Compound & Symmetry & Case & Functional & DOS within ~0.2 eV of E$_{F}$ [states/eV per atom] & Spin polarization around the Fermi energy [%] & Highest spin moment of any atom [μ_B] \\
\hline
orthorhombic Sr$_{2}$MnO$_{3}$ & Immm & with the lattice vectors of Sr$_{2}$CuO$_{3}$ & optPBE-vdW & 0.156 & -20.18 & 3.269 \\